Simulation summary

When the (100) surface of Ag$_2$CuSn [Pmn2$_1$, No. 31] (t$_{film}$ = 6.9 Å) is calculated with DFT (PBEsol), the average nearest-neighbour interatomic distance is 2.787 angstrom, the extent of the slab's atomic coordinates along the surface normal is 4.944 angstrom and the shortest nearest-neighbor distance is 2.731 angstrom.
When HfTi3N4 [Cmmm] is calculated with revPBE, the enthalpy of formation is -1.77 eV atom⁻¹.
We ran DFT (PBEsol) on the (010) surface of ordered Ta$_{0.5}$Nb$_{0.5}$Sb [Imm2, No. 44] (t$_{film}$ = 9.3 Å) and found that its surface energy γ is 1.97 J m⁻².
We ran DFT (PBEsol) on Ba$_4$ZrTiSn$_2$O$_{12}$ [I4/mmm, No. 139] and found that its theoretical density is 6.689 g/cc, its average nearest-neighbour interatomic distance is 2.201 angstrom, its a-axis lattice constant is 5.818 angstrom, its length of lattice vector c is 16.39 angstrom, its mean separation ⟨d⟩ between titanium and its 6 closest neighbors is 1.991 angstrom and its mean separation ⟨d⟩ between zirconium and its 6 closest neighbors is 2.099 angstrom.
We ran DFT (PBE) on TaTi$_3$Si$_3$Ge [Pmm2, No. 25] and found that its average DOS within approximately ±0.4 eV of the Fermi level is 0.595 states/eV per atom.
We ran RPBE on substitutional As on the C site (site 6 of 6) in ZrSiC$_2$ [P3m1, No. 156] (1 of 18 replaced) (remark: doubtful: the moment doesn't fit the electron count, so bands are partly filled on this k-mesh) and found that its net μ$_{spin}$ per cell is 0.625 μB and its maximum local spin moment is 0.148 μB.
We ran DFT (PBEsol) on Cd substituting for In in wurtzite InN [P63mc] (5.56% Cd) and found that its calculated highest occupied to lowest unoccupied eigenvalue gap is 0.000 eV.
When substitutional Ga on the Zn site (site 2 of 4) in MgZn$_2$O$_3$ [Cm, No. 8] (1 of 12 replaced) is calculated with DFT (PBE), the a-axis lattice constant is 10.87 angstrom, the b-axis lattice constant is 3.283 angstrom, the length of lattice vector c is 9.217 angstrom, the ⟨d⟩ from the doped site to its 4 NNs is 1.910 angstrom and the atomic volume change ΔΩ/Ω$_0$ is 0.683 %.
When P$_4$Te$_3$ [R$\bar{3}$m, No. 166] is calculated with PBE+D3(BJ), the average DOS within approximately ±0.4 eV of the Fermi level is 0.277 states/eV per atom.
We ran PBE+D3(BJ) on neutral antisite Bi on the Tl sublattice in TlBi$_2$ [P6/mmm, No. 191] (36-atom supercell) and found that its average DOS within approximately ±0.4 eV of the Fermi level is 0.485 states/eV per atom.
When the (111) surface of B32 LiCd (t$_{film}$ = 3.9 Å) is calculated with WC, the average DOS within approximately ±0.2 eV of the Fermi level is 0.523 states/eV per atom.
We ran PW91 on D019 Ti$_3$Sn and found that its average DOS within approximately ±0.2 eV of the Fermi level is 1.033 states/eV per atom.